Computed values

RPBE//rev-vdW-DF2 run on H₂ adsorbate on the RhAl(110) slab with mixed Al–Rh termination and a pre-existing H adlayer of 13.8 atoms/nm², 1.01 nm² of surface per periodic cell (remark: a rough estimate, and no saddle) finished: ΔE_pen of the molecule through the layer, relative to the free gas-phase molecule = 0.34 eV